DFT results

* Ti2TaNbC4 (space group I4/mmm, no. 139): r²SCAN lattice constant a 4.409 Å, lattice constant c 8.802 Å
* Cr3Au5 (space group Cmmm), Mn substituting for Cr (next to 8 Au and 4 Cr), 1 in 12: r²SCAN (remark: not the ground state) lattice constant a 7.404 Å, lattice constant b 8.513 Å, lattice constant c 4.327 Å, mean distance from the doped site to its 12 nearest neighbours 2.892 Å, change in volume per atom -0.097 %
* CaPt4Ag (space group F-43m, no. 216): r²SCAN lattice constant a 7.537 Å
* In8P7As (space group Pmmm), Sn substituting for In (site 1 of 4), 1 in 16: r²SCAN lattice constant a 3.894 Å, lattice constant b 7.812 Å, lattice constant c 11.06 Å, mean distance from the doped site to its 6 nearest neighbours 2.745 Å, change in volume per atom 0.189 %
* Sr2AuIn3 (space group Cm), Cd substituting for In (site 3 of 3), 1 in 12: r²SCAN lattice constant a 11.61 Å, lattice constant b 4.890 Å, lattice constant c 7.980 Å, mean distance from the doped site to its 4 nearest neighbours 2.969 Å, change in volume per atom -0.062 %
* LaYPS (space group R3m, no. 160), selenium-on-sulfur substitution, 1 out of 7: r²SCAN lattice constant a 4.096 Å, lattice constant c 20.26 Å, mean distance from the doped site to its 6 nearest neighbours 2.986 Å, change in volume per atom 0.856 %
* Mg3AuZn2 (space group P4/mmm, no. 123): r²SCAN lattice constant a 3.284 Å, lattice constant c 9.637 Å
* Pt5CdSi (space group P4/mmm, no. 123): r²SCAN lattice constant a 3.947 Å, lattice constant c 7.127 Å, density 16.69 g/cm³, mean distance to the nearest neighbour 2.544 Å, mean distance from Cd to its 12 nearest neighbours 2.861 Å
* barium titanium sulfide (BaTiS3) (space group P4mm, no. 99): r²SCAN lattice constant a 4.803 Å, lattice constant c 4.901 Å, density 4.133 g/cm³, mean distance to the nearest neighbour 2.542 Å, mean distance from Ti to its 6 nearest neighbours 2.426 Å
* HfSiC2 (space group Pmc21): HSE lattice constant a 3.339 Å, lattice constant b 6.161 Å, lattice constant c 4.890 Å
* InGaTe, (11-20)-oriented film, slab thickness of about 8 Å: GGA-PBEsol lattice constant a 5.331 Å, lattice constant b 7.154 Å, mean distance to the nearest neighbour 2.814 Å, height between the outermost atoms 6.361 Å
* ordered Ag2S0.5Se0.5 (space group P4mm, no. 99), lead-on-silver substitution, 1 out of 16: r²SCAN lattice constant a 5.866 Å, lattice constant c 4.129 Å, mean distance from the doped site to its 6 nearest neighbours 3.013 Å, change in volume per atom 0.156 %
* niobium gallium carbide MAX phase (space group P63/mmc, no. 194), germanium-on-gallium substitution, 1 out of 8: r²SCAN lattice constant a 3.147 Å, lattice constant c 13.47 Å, mean distance from the doped site to its 12 nearest neighbours 2.973 Å, change in volume per atom -0.096 %
* A15 Nb3Au, scandium-on-niobium substitution, 1 out of 24: r²SCAN lattice constant a 5.226 Å, mean distance from the doped site to its 14 nearest neighbours 3.060 Å, change in volume per atom 0.533 %
* silver tetracyanoborate (AgBC4N4) (space group P-43m, no. 215), zirconium-on-silver substitution, 1 out of 4: r²SCAN lattice constant a 5.716 Å, mean distance from the doped site to its 4 nearest neighbours 2.127 Å, change in volume per atom -1.421 %
* AlB2N3 (space group Pm, no. 6), sulfur-on-nitrogen substitution (site 4 of 6), 1 out of 36: r²SCAN lattice constant a 4.940 Å, lattice constant b 2.737 Å, lattice constant c 6.682 Å, mean distance from the doped site to its 4 nearest neighbours 2.040 Å, change in volume per atom 2.654 %